PBEsol predicts that Si substituting for Mo at the coincidence interface of tetragonal MoSi2(110) with TiN(001) (one antisite atom per 1.06 nm², matched at 6:12 surface cells, rotated by 1.7°, TiN strained by 2.7% and -3.8%) (remark: not checked against measurements; an idealized interface, with no sites tried inside the TiN) has a segregation energy at the most stable site, relative to a substitutional site in bulk MoSi2 (negative = favorable segregation) of -3.43 eV.

RPBE-D3//r2SCAN+rVV10 gives atomic H adsorbed on α-cristobalite SiO2(101) with 4.9 OCH3 per nm² (coverage 0.61 per nm², reacted: CH4 (with CH3 from the surface, unbound)) (remark: not checked against measurements; other products may be lower) a reactive adsorption energy E_ads vs. gas-phase adsorbate (more negative = stronger binding) of -1.69 eV.

transition-state theory on r2SCAN+rVV10 predicts that the reaction Si-H* + Ru(cymene)(chd) → Si-Ru(cymene)(chd·H)* (Ru(cymene)(chd) = (1,3-cyclohexadiene)(p-cymene)ruthenium) on H/Si(100)-(2×1) at one H per dimer atom (surface cell area 1.18 nm², p = 10 Pa) (remark: this method missed its lab check on sticking probabilities; a lower path may exist; the path runs on past a lower product; the saddle covers only part of the step; with estimated vibrations) has a log10 of the rate constant of the reverse reaction in s⁻¹ at 250 °C of -1.1.

r2SCAN+rVV10 predicts that one H2 molecule in a-InGaZnO4 (at rest in the lowest-energy site of one cell, centered 2.14 Å from the nearest atom of the pristine glass, shortest contact H–O 1.84 Å) (remark: a learned potential made the glass; for the intact gas, which may also react with the glass; the energy may include a settling of the glass) has a net Bader charge on the molecule of -0.01 e, an intramolecular bond length of 0.762 Å, a largest shift in position of a host atom of 0.40 Å and a strain energy E_strain of the host glass of 0.12 eV.

HISS gives interstitial O in amorphous In-Ga oxide (In:Ga = 2:1) (at a site where it rests at charge 0 as a peroxide ion, with O bonded to Ga at 2.07 Å, In at 2.31 Å, In at 2.55 Å, and O bonded to In at 2.14 Å, In at 2.19 Å) (remark: a learned potential made the glass; not checked against measurements, and a related check on crystals missed; one site in one model) a (0/2−) transition level below the conduction band of 1.13 eV and a (0/2−) transition level above the valence band of 2.27 eV.

RPBE//rev-vdW-DF2 gives RuO(OH)* → RuO2* + H* on the Al-terminated RuAl(100) surface (remark: this method puts whole depositions too far uphill) an energy change of the surface reaction, each species adsorbed on its own of 0.03 eV.

LAK on r2SCAN geometries predicts that an O atom (bonded to 2 In, 1 Ga and 1 Zn; to 1 In, 1 Ga and 1 Zn without the defect; 3.91 Å from the defect) at an O vacancy holding one H (charge +1; as H on metal; the missing O was bonded to 2 In and 2 Ga; nearest metals In at 2.0 Å, Ga at 2.3 Å, In at 2.3 Å, Ga at 2.4 Å and In at 2.9 Å) in In-Ga-Zn oxide (amorphous, 3:2:1 metal atomic ratio) (remark: such values missed their lab check; a learned potential made the glass) has a C_Q(¹⁷O) of 2.58 MHz.

ωB97M-V/SMD//B3LYP-D4 with no outer waters gives the aqueous [Ru(NH3)4(H2O)2]³⁺ ion (six-coordinate octahedral, total spin 1/2) an E_HOMO of -10.234 eV, a lowest virtual orbital energy εL (possibly a diffuse state) of -1.481 eV, a continuum solvation free energy ΔG_solv of -1845.9 kJ mol⁻¹ and a dipole moment relative to the centre of mass of 2.22 D.

HISS predicts that a Ge dangling bond (backed by three Ge) with added F near the interface of nitrided GeO2 on Ge(001) (0.9 Å into the Ge from interface 1) (remark: one site in one model; the site was built around H, so may be tight; a lower structure may be missing; not checked against measurements) has a passivation energy relative to F2 molecules (negative if exothermic) with the Fermi level at Ge midgap of -3.50 eV and a ΔE_rxn for passivation (HF in, 1/2 H2 out, EF at Ge midgap, neg. = exothermic) of -0.46 eV.

CCSD(T)//ωB97X-D3(BJ) gives the gas-phase dissociative electron attachment e⁻ + OSiMe3 → SiMe3 + O⁻ (parent molecule: trimethylsiloxyl radical) (remark: not checked against measurements) a thermodynamic threshold energy at 0 K of 3.51 eV.

HSE06 on r2SCAN geometries gives a Ga atom (bonded to 4 O and 1 H; to 5 O without the defect; 1.89 Å from the defect) at an O vacancy holding one H (charge -1; as H on metal; the missing O was bonded to 1 In and 2 Ga; nearest metals Ga at 1.9 Å, Ga at 2.0 Å, In at 2.2 Å, In at 3.1 Å and Ga at 3.2 Å) in amorphous oxide of In and Ga in the atomic ratio 1:1 (remark: such values missed their lab check; a learned potential made the glass; it may ionize in a larger cell; metals trap two of the electrons, and in HSE06 such forms are almost never as stable as charge +1) a quadrupole interaction constant C_Q of the ⁷¹Ga nucleus of -20.1 MHz.

r²SCAN predicts that Ti-substituted Pca2₁ Hf0.5Zr0.5O2, 6.25% of cation sites (epitaxially strained to the (111) plane of the polar phase at +1% biaxial strain, in its own lowest-energy orientation, single Hf15Zr15Ti2O64 SQS) (remark: not checked against measurements) has a short lattice constant of the pseudocubic cell of 5.047 Å, a median of the three pseudocubic lattice parameters of 5.078 Å and a longest pseudocubic lattice constant of 5.299 Å.

transition-state theory on rev-vdW-DF2//r2SCAN+rVV10 gives the reaction O-[C3H7Cl2Si]* + MoO2Cl2 → O-MoOCl2(O[C3H7Cl2Si])* at a full inhibitor layer of trichloro(propyl)silane (bound by Si(nPr)Cl3 + H* → SiC3H7Cl2* + HCl; 2.7 per nm²) on amorphous Al2O3 with 7.2 OH/nm² (surface cell area 1.11 nm², p = 10 Pa) (remark: not checked against measurements; an unconfirmed saddle; one patch of a glass that a learned potential made; the product can fall back, so it assumes a further step that takes 1 s; the slab has a lower form; with estimated vibrations) a base-10 logarithm of the per-site net rate in s⁻¹ at 250 °C, assuming no competing reactions of -7.4, a base-10 logarithm of the per-site net rate in s⁻¹ at 400 °C, assuming no competing reactions of -8.9 and a base-10 logarithm of the per-site net rate in s⁻¹ at 550 °C, assuming no competing reactions of -9.8.

rev-vdW-DF2 predicts that the reaction AlH3(N(CH3)3)* → AlH3* + N(CH3)3* on Rh(111) (remark: this method missed its lab check; it probably has a faster way to split) has an Ea from the adsorbed reactant of 1.49 eV and a transition-state energy relative to the gas-phase reactant of -2.53 eV.

HSE06 on r2SCAN geometries predicts that an O atom (bonded to 1 In, 1 Ga and 1 Zn; 3.08 Å from the defect) at an O vacancy holding one H (charge +1; as H on metal; the missing O was bonded to 1 In and 2 Ga; nearest metals Ga at 1.9 Å, Ga at 1.9 Å, In at 2.7 Å, Zn at 3.4 Å and In at 3.5 Å) in In-Ga-Zn oxide (amorphous, 1:3:2 metal atomic ratio) (remark: such values missed their lab check; a learned potential made the glass) has a C_Q(¹⁷O) of 4.69 MHz.

PBEsol on r2SCAN+rVV10 geometries gives Zr-substituted perovskite SrTiO3 (1 Zr on Ti sites per 4 formula units) (film orientation: (001), in-plane lattice: clamped to SrRuO3, space group: P4, axes: pseudocubic with a ≤ b) (remark: not checked against measurements; functionals give different space groups; for one orientation of the dopants) an avg. Ti Born effective charge (BEC, aa component) of 6.90 e, a mean Ti BEC along b of 6.90 e, a mean cc component of the Born effective charge tensor of Ti of 6.11 e, an avg. O Born effective charge (BEC, aa component) of -3.10 e, a mean O BEC along b of -3.10 e and a mean cc component of the Born effective charge tensor of O of -2.95 e.

ωB97X-D3(BJ) gives gaseous TiCp(NH2)⁺ (doublet, cation of: amido(cyclopentadienyl)titanium) a shortest centre–ligand Ti–C bond distance of 2.260 Å, a maximum centre-to-ligand Ti–C distance of 2.364 Å, a Ti–N distance of 1.870 Å and a Cg–Ti–N angle (Cg = Cp ring centroid) of 163 degrees.

HSE06//r2SCAN+rVV10 predicts that the reaction O(surface) + 1/2 S2(g) → S(surface) + 1/2 O2(g) on monoclinic HfO2 with 1.5 S-for-O substitutions per nm² on its originally clean (-111) facet (in-plane supercell area: 1.31 nm2) (remark: not checked against measurements) has an average ΔE of reaction over the coverage range from zero to the present coverage of 1.24 eV.

r2SCAN+rVV10//rev-vdW-DF2 gives the reaction CH2CHC* → CHCHC* + H* on Si-terminated PtSi(011) (axes b < a < c) (remark: the same calculation in rev-vdW-DF2 missed its lab check) an Ea from the adsorbed reactant of 1.56 eV.

r2SCAN+rVV10 gives CH4 on O-precovered Ir(111) (quarter monolayer, fcc hollows, 2×2 periodicity) (intact molecule, surface coverage 0.98 nm^-2) (remark: not checked against measurements) an Ead (negative values indicate attraction to the surface) of -0.28 eV.

ωB97M-V with measured sublimation enthalpies gives the reaction Ru(Me-amd)2(CO)2(g) + Si2H6(g) → Ru(s) + 2 SiH3N(C(CH3)(NCH3))(CH3)(g) + 2 CO(g) (Me-amd: N,N'-dimethylacetamidinate) (remark: this method missed its lab check) a change in enthalpy on reaction, ΔH, at 298 K of -0.71 eV.

RPBE gives a single Hf adatom on Co(0001) (remark: the same calculation in r2SCAN+rVV10 missed its lab check on barriers) a minimum activation energy for surface diffusion by hopping of 0.195 eV.

HISS gives a near-interface H interstitial at coherently strained Al0.25Ga0.75N on GaN(0001) (N-face (000-1) GaN/Al0.25Ga0.75N interface 2, 2.5 Å on the GaN side, bonded to 1 N in charge state +1, to 3 Ga in charge state -1) (remark: one site in one model; a metastable level in HSE06; the same calculation in HSE06 missed its lab check) a (0/-1) charge transition level above the VBM of GaN of 2.39 eV.

r2SCAN+rVV10 gives the etch step (*C)3SiH + I(g) → (*C)3Si• + HI(g) (I• taking H) on 4H-SiC(0001) surface with each topmost Si atom terminated by one H atom (lateral cell size: 0.98 nm²) (remark: not checked against measurements; on the hexagonally stacked one of this polytype's two terraces; without the halogen atom's spin-orbit coupling) a binding energy of the reactant to the surface (negative if bound) of -0.39 eV and a ΔE_rxn with reactants and products at infinite separation of 0.52 eV.

RPBE on r2SCAN geometries predicts that Y on Ru's site in amorphous Ru50Ta50 (mean over sites) (remark: not checked against measurements; a learned potential made the glass; some hops end in hardly any well; only 2 sites gave a value; sites were chosen for an easy hop of the host's atom) has an energy barrier for hopping into an adjacent Ru vacancy of 0.04 eV.

harmonic transition-state theory on optB88-vdW//rev-vdW-DF2 predicts that CuO* dissociation to Cu* and O* on the Cu(111) surface (remark: the same calculation in rev-vdW-DF2 missed its lab check on barriers; the saddle has no imaginary mode on a rigid slab) has a log10 kf(200 °C) in s⁻¹ of 11.4, a log10 kf(300 °C) in s⁻¹ of 11.6, a log10 kf(400 °C) in s⁻¹ of 11.7 and a log10 of the reverse reaction rate per site in s⁻¹ at unit coverages and 300 °C of 10.8.

transition-state theory with Eckart tunneling on PW6B95-D3(BJ)//ωB97X-D3(BJ) predicts that BBr3 + SiH4 → BBr2SiH3 + HBr (silylation, gas phase) (remark: not checked against measurements) has a log₁₀ of the second-order rate constant (cm³ molecule⁻¹ s⁻¹) in the infinite-pressure limit at 100 °C of -33.2, a log₁₀ of the second-order rate constant (cm³ molecule⁻¹ s⁻¹) in the infinite-pressure limit at 200 °C of -28.8, a log₁₀ of the second-order rate constant (cm³ molecule⁻¹ s⁻¹) in the infinite-pressure limit at 300 °C of -25.9 and a log₁₀ of the second-order rate constant (cm³ molecule⁻¹ s⁻¹) in the infinite-pressure limit at 400 °C of -23.9.

G₀W₀@r2SCAN + r2SCAN+rVV10 relaxation energies predicts that a Pt interstitial in hexagonal boron nitride (remark: a lower state may be missing; spin-orbit coupling matters here, and is left out; less sure for a partly filled d or f shell; the host's gap may be too narrow; not converged with the cell's size; not checked against measurements) has a (+/0) donor level above the valence band of 1.52 eV and a (0/2−) transition level above the valence band of 4.84 eV.

r2SCAN+rVV10 predicts that SiH2(NHtBu)2 adsorbed on bare Ge(100), with buckled dimers (p(2×2)) (intact molecule, surface coverage 0.39 nm^-2) has a deformation energy of the surface of 0.30 eV, a deformation energy of the adsorbate of 0.38 eV, an interaction energy of the deformed adsorbate and surface of -2.05 eV and an adsorption energy contribution from nonlocal vdW correlation of -0.66 eV.

r²SCAN predicts that a Zn atom (bonded to 4 O; 2.79 Å from the defect) at interstitial H (charge -1; as H on metal; nearest metals Zn at 1.6 Å, Zn at 1.9 Å, Zn at 2.6 Å, Zn at 2.8 Å and Zn at 2.9 Å) in amorphous In-Ga-Zn oxide (In:Ga:Zn = 1:1:4) (remark: not checked against measurements; a learned potential made the glass; usually not the lowest form at this charge; includes a lasting rearrangement of the glass; without the cell's charged background, about 0.2 eV higher per unit of positive charge; with the core hole its sign may differ) has an initial-state Zn 1s core-level shift (CLS) from the mean Zn binding energy in the defect-free film of 0.17 eV and a change in the atom's initial-state Zn 1s binding energy on introducing the defect of -0.01 eV.

transition-state theory on optB88-vdW//r2SCAN+rVV10 (no better than guessing on published processes) gives the initial uptake of (2,4-dimethylpentadienyl)(ethylcyclopentadienyl)ruthenium with no inhibitor on bare Ru(0001) versus methylated amorphous SiO2 (a model of SiOCH), with 2.8 Si-CH3 and 1.4 OH per nm² (precursor at 10 Pa) (remark: r2SCAN+rVV10 missed its lab check on sticking probabilities; first steps on ideal surfaces, not a film's selectivity; one patch of a glass that a learned potential made; the slab may have a lower form; this approach missed its lab check on selectivity; uptake on Ru(0001) may be too high; uptake on SiOCH may be too low) a base-10 logarithm of the uptake rate on Ru(0001) relative to SiOCH at 250 °C of 7.7 and a base-10 logarithm of the uptake rate on Ru(0001) relative to SiOCH at 350 °C of 6.8.

B2GP-PLYP-D3(BJ)//ωB97X-D3(BJ) gives the gas-phase dissociative ionization e⁻ + PCl2(OiPr) → PCl(OiPr) + Cl⁺ + 2 e⁻ (remark: not checked against measurements) a thermodynamic threshold energy at 0 K of 16.38 eV.